{"compound": "rutile titania", "space_group": "P4₂/mnm", "system": "Pd_Ti center, charge -2, spin 1, about D2h symmetry, nucleus: O with 2 Ti at 1.86 Å and 1 Pd at 2.10 Å, 2.1 Å from the atom with the most spin, mean of 2 alike", "method": "DD-PBE0 on HSE06 geometries", "isotropic ¹⁷O hyperfine constant A_iso [MHz]": -36.4, "axial component of the ¹⁷O hyperfine tensor, (A∥ − A_iso)/2 [MHz]": -3.43, "electric quadrupole interaction constant eQV_zz/h of O-17 [MHz]": -2.99, "local spin population from Voronoi analysis [electrons]": 0.051}
{"compound": "cubic Y2O3", "space_group": "Ia-3", "system": "Ge on Y's site next to a vacancy of O, charge 0, spin 1/2, on the Y site with 6 O at a mean 2.28 Å, about C1 symmetry, nucleus: O with 1 Ge at 1.92 Å and 3 Y at 2.32 to 2.43 Å, 1.92 Å from the atom with the most spin", "method": "DD-PBE0 on HSE06 geometries", "remark": "this charge is never the stable one", "isotropic ¹⁷O hyperfine constant A_iso [MHz]": -10.9, "axial component of the ¹⁷O hyperfine tensor, (A∥ − A_iso)/2 [MHz]": -7.75, "electric quadrupole interaction constant eQV_zz/h of O-17 [MHz]": -3.09, "local spin population from Voronoi analysis [electrons]": 0.043}
{"compound": "α-Al2O3", "space_group": "R-3c", "system": "Nb on Al's site, charge +1, spin 1/2, about C1 symmetry, nucleus: O with 3 Al at 1.86 to 2.03 Å and 1 Nb at 2.09 Å, 2.09 Å from the atom with the most spin", "method": "r²SCAN on HSE06 geometries", "remark": "in a test radical the isotropic part was over 25% off the all-electron value", "isotropic ¹⁷O hyperfine constant A_iso [MHz]": -7.68, "axial component of the ¹⁷O hyperfine tensor, (A∥ − A_iso)/2 [MHz]": -4.48}
{"compound": "hafnium zirconate (HfZrO₄)", "space_group": "Pc", "system": "F_O–C_O, polar orthorhombic phase, Hf and Zr in alternate (001) planes, charge 0, spin 1/2, on the O site with 1 Hf and 2 Zr at a mean 2.11 Å and the O site with 2 Hf and 2 Zr at a mean 2.19 Å, about C1 symmetry, nucleus: O with 2 Zr at 2.00 to 2.19 Å and 1 Hf at 2.16 Å, 2.81 Å from the atom with the most spin", "method": "PBEsol on HSE06 geometries", "remark": "this charge is never the stable one", "isotropic ¹⁷O hyperfine constant A_iso [MHz]": -7.00, "axial component of the ¹⁷O hyperfine tensor, (A∥ − A_iso)/2 [MHz]": -3.52, "electric quadrupole interaction constant eQV_zz/h of O-17 [MHz]": 1.23, "local spin population from Voronoi analysis [electrons]": 0.023}
{"compound": "baddeleyite-type hafnium dioxide", "system": "Os_Hf center, charge +3, spin 1/2, about C1 symmetry, nucleus: O with 1 Os at 1.95 Å and 3 Hf at 2.23 to 2.37 Å, 1.95 Å from the atom with the most spin", "method": "DD-PBE0 on HSE06 geometries", "isotropic ¹⁷O hyperfine constant A_iso [MHz]": -3.35, "axial component of the ¹⁷O hyperfine tensor, (A∥ − A_iso)/2 [MHz]": -9.80, "electric quadrupole interaction constant eQV_zz/h of O-17 [MHz]": -6.42, "local spin population from Voronoi analysis [electrons]": 0.047}
{"compound": "hafnium orthosilicate (HfSiO₄)", "space_group": "I4₁/amd", "system": "Si_Hf–Al_Si, charge 0, spin 1/2, about C1 symmetry, nucleus: O with 1 Si at 1.78 Å and 1 Al at 1.87 Å, with the most spin", "method": "DD-PBE0 on HSE06 geometries", "remark": "a lower, rearranged state exists", "isotropic ¹⁷O hyperfine constant A_iso [MHz]": -87.4, "axial component of the ¹⁷O hyperfine tensor, (A∥ − A_iso)/2 [MHz]": -85.4, "electric quadrupole interaction constant eQV_zz/h of O-17 [MHz]": 9.94, "local spin population from Voronoi analysis [electrons]": 0.528}
{"compound": "monoclinic zirconium oxide", "space_group": "P2₁/c", "system": "Sc_Zr–C_O, charge +1, spin 1, on the O site with 3 Zr at a mean 2.09 Å, about C1 symmetry, nucleus: O with 3 Zr at 2.04 to 2.13 Å, 2.74 Å from the atom with the most spin", "method": "PBEsol on HSE06 geometries", "isotropic ¹⁷O hyperfine constant A_iso [MHz]": -6.99, "axial component of the ¹⁷O hyperfine tensor, (A∥ − A_iso)/2 [MHz]": -3.62, "electric quadrupole interaction constant eQV_zz/h of O-17 [MHz]": -0.48, "local spin population from Voronoi analysis [electrons]": 0.052}
{"compound": "A-lanthanum(III) oxide", "system": "Sn_La center, charge -2, spin 1/2, about C1 symmetry, nucleus: O with 1 Sn at 2.31 Å and 3 La at 2.31 to 2.45 Å, 2.31 Å from the atom with the most spin, mean of 2 alike", "method": "hybrid DFT (HSE06)", "remark": "this charge is never the stable one", "isotropic ¹⁷O hyperfine constant A_iso [MHz]": -20.8, "axial component of the ¹⁷O hyperfine tensor, (A∥ − A_iso)/2 [MHz]": -9.68, "electric quadrupole interaction constant eQV_zz/h of O-17 [MHz]": -1.75, "quadrupolar asymmetry parameter ηQ": 0.70, "local spin population from Voronoi analysis [electrons]": 0.081, "Ns↑ − Ns↓ in the atom's PAW sphere [electrons]": 0.003}
{"compound": "B1 magnesia", "system": "B_Mg–B_Mg, charge +1, spin 1/2, about C2 symmetry, nucleus: O with 6 Mg at 2.01 to 2.13 Å, 4.05 Å from the atom with the most spin, mean of 2 alike", "method": "r²SCAN on HSE06 geometries", "remark": "this charge is never the stable one; in a test radical the isotropic part was over 25% off the all-electron value", "isotropic ¹⁷O hyperfine constant A_iso [MHz]": -1.42, "axial component of the ¹⁷O hyperfine tensor, (A∥ − A_iso)/2 [MHz]": -0.38}
{"compound": "α-quartz silicon dioxide", "system": "Zr_Si–Sn_Si, charge +1, spin 1/2, about C1 symmetry, nucleus: O with 1 Sn at 2.01 Å and 1 Zr at 2.33 Å, with the most spin", "method": "PBEsol on HSE06 geometries", "isotropic ¹⁷O hyperfine constant A_iso [MHz]": -20.7, "axial component of the ¹⁷O hyperfine tensor, (A∥ − A_iso)/2 [MHz]": -110, "electric quadrupole interaction constant eQV_zz/h of O-17 [MHz]": -10.2, "local spin population from Voronoi analysis [electrons]": 0.772}
{"compound": "rutile GeO2", "space_group": "P42/mnm", "system": "Au on Ge's site, charge 0, spin 1/2, about C2h symmetry, nucleus: O with 2 Ge at 1.82 to 1.84 Å and 1 Au at 2.10 Å, 2.1 Å from the atom with the most spin, mean of 2 alike", "method": "r²SCAN on HSE06 geometries", "remark": "in a test radical the isotropic part was over 25% off the all-electron value", "isotropic ¹⁷O hyperfine constant A_iso [MHz]": -109, "axial component of the ¹⁷O hyperfine tensor, (A∥ − A_iso)/2 [MHz]": -33.4}
{"compound": "bixbyite indium sesquioxide", "system": "Sn_In–N_O, charge +1, spin 1/2, on the In site with 6 O at a mean 2.18 Å, about C1 symmetry, nucleus: O with 4 In at 2.10 to 2.24 Å, 2.92 Å from the atom with the most spin", "method": "DD-PBE0 on HSE06 geometries", "isotropic ¹⁷O hyperfine constant A_iso [MHz]": -5.35, "axial component of the ¹⁷O hyperfine tensor, (A∥ − A_iso)/2 [MHz]": -6.61, "electric quadrupole interaction constant eQV_zz/h of O-17 [MHz]": -2.34, "local spin population from Voronoi analysis [electrons]": 0.034}
{"compound": "w-aluminium nitride", "system": "O_N–Ca_Al, charge +1, spin 1/2, about C1 symmetry, nucleus: O with 3 Al at 1.87 to 1.89 Å and 1 Ca at 2.20 Å, part of the defect, 3.75 Å from the atom with the most spin", "method": "hybrid DFT (HSE06)", "isotropic ¹⁷O hyperfine constant A_iso [MHz]": 0.24, "axial component of the ¹⁷O hyperfine tensor, (A∥ − A_iso)/2 [MHz]": -0.18, "electric quadrupole interaction constant eQV_zz/h of O-17 [MHz]": 3.17, "quadrupolar asymmetry parameter ηQ": 0.02, "local spin population from Voronoi analysis [electrons]": 0.001}
{"compound": "B4 zinc(II) oxide", "system": "Li_Zn–Li_Zn, charge -1, spin 1/2, about C1 symmetry, nucleus: O with 4 Zn at 1.95 to 1.99 Å, 3.06 Å from the atom with the most spin", "method": "r²SCAN on HSE06 geometries", "remark": "in a test radical the isotropic part was over 25% off the all-electron value", "isotropic ¹⁷O hyperfine constant A_iso [MHz]": -3.98, "axial component of the ¹⁷O hyperfine tensor, (A∥ − A_iso)/2 [MHz]": -6.56}